DFT results

Compound & System & Method & Remark & Result \\
\hline
*N$_{2}$H$_{4}$ + *O → *NH$_{2}$NH + *OH over Mo/N-terminated β-phase Mo$_{2}$N(001) & - & rev-vdW-DF2 & not checked against measurements & Δ$_{r}$E for separately adsorbed species -0.30 eV \\
CH$_{2}$OH* -> CHOH* + H* on IrSi(011) with Si termination, in the b < a < c setting & - & RPBE//rev-vdW-DF2 & not checked against measurements & Δ$_{r}$E for separately adsorbed species 0.17 eV \\
H-transfer step from adsorbed CHCCCH to the Ru(10$\bar{1}$5) surface, CHCCCH* → CHCCC* + H* & - & r2SCAN+rVV10//rev-vdW-DF2 & not checked against measurements & Δ$_{r}$E for separately adsorbed species -0.12 eV \\
the reaction OBO* → BO* + O* on Mo(110) & - & RPBE//rev-vdW-DF2 & not checked against measurements & Δ$_{r}$E for separately adsorbed species -0.54 eV \\
the reaction AlI* → Al* + I* on Al/Rh-terminated RhAl(110) & - & RPBE//rev-vdW-DF2 & this method puts whole depositions too far uphill & Δ$_{r}$E for separately adsorbed species 0.42 eV \\
HCl(a) → Cl(a) + H(a) dissociation step on the Rh(111) facet & - & optB88-vdW//rev-vdW-DF2 & not checked against measurements & Δ$_{r}$E for separately adsorbed species -1.43 eV \\
the reaction NiHCl* → NiCl* + H* on Al/Ni-terminated NiAl(110) & - & r2SCAN+rVV10//rev-vdW-DF2 & this method puts whole depositions too far uphill & Δ$_{r}$E for separately adsorbed species 0.13 eV \\
loss of one H atom from adsorbed CH$_{2}$CH to the surface, forming CH$_{2}$C* and H*, on Al-terminated RuAl(100) & - & rev-vdW-DF2 & not checked against measurements & Δ$_{r}$E for separately adsorbed species 0.71 eV \\
H-Ge(100) surface (2×1, 1 H on each dimer atom) & etch step (*Ge)GeF3 + HF(g) → *GeH + GeF4(g) (HF breaking the last Ge-Ge back bond; once the site has reacted with 2 HF), 1.28 nm² slab model & HSE06-D3(BJ)//r2SCAN+rVV10 with a ωB97M-V cluster correction & not checked against measurements; may include the relief of strain in an etched pit & E(separated products) − E(separated reactants) 0.44 eV; ΔE$_{rxn}$ from isolated reactants to adsorbed products (before desorption) 0.59 eV; desorption energy of the gas-phase product -0.14 eV \\
a-SiO$_{2}$ (4.1 OH/nm²) & reaction O-[C3H9Si]* + HfCp(OMe)3 → O-Hf(C5H5)(OMe)2* + [C3H9Si]OMe (HfCp(OMe)3 = (cyclopentadienyl)trimethoxohafnium) at a full inhibitor layer of (dimethylamino)trimethylsilane (bound by SiMe3(NMe2) + H* → SiC3H9* + C2H7N; 2.8 per nm²), less one molecule per cell,, slab cell with a surface area of 1.45 nm² & ωB97M-V//r2SCAN+rVV10 & not checked against measurements; one patch of a glass that a learned potential made; the slab has a lower form & energy of the adsorbed products relative to the separated reactants -0.33 eV \\
reaction Ti(N(CH3)2)* + H* → Ti* + HN(CH3)2* on Si-terminated C54-TiSi2(111) & - & RPBE//rev-vdW-DF2 & this method puts whole depositions too far uphill & Δ$_{r}$E for separately adsorbed species 0.65 eV \\
loss of one Cl atom from adsorbed SiCl$_{2}$F to the surface, forming SiClF* and Cl*, on Si-terminated NbSi$_{2}$(10$\bar{1}$2) & - & r2SCAN+rVV10//rev-vdW-DF2 & not checked against measurements & Δ$_{r}$E for separately adsorbed species -0.41 eV \\
reaction Mo(OH)* + H* → Mo* + H2O* on Mo/Si-terminated tetragonal MoSi2(110) & - & rev-vdW-DF2 & this method puts whole depositions too far uphill & Δ$_{r}$E for separately adsorbed species 1.00 eV \\
clean (111) facet of Cu & reaction HfI4 → HfI3* + I* at a full inhibitor layer of butanethiol (bound by BuSH → C4H9S* + ½ H2; 6.1 per nm²), less one molecule per cell,, slab cell with a surface area of 1.48 nm² & rev-vdW-DF2//r2SCAN+rVV10 & not checked against measurements; includes a rearrangement of the surface; the inhibitors move aside, over an unknown barrier & energy of the adsorbed products relative to the separated reactants 0.09 eV \\
reaction C6H6* → cyclo[CCHCHCHCHCH]* + H* on Si-terminated TiSi(210) (axes b < c < a) & - & optB88-vdW//rev-vdW-DF2 & not checked against measurements & Δ$_{r}$E for separately adsorbed species 0.23 eV \\
the reaction NiHCl* → NiCl* + H* on Ni(111) & - & r2SCAN+rVV10//rev-vdW-DF2 & this method puts whole depositions too far uphill & Δ$_{r}$E for separately adsorbed species 0.21 eV \\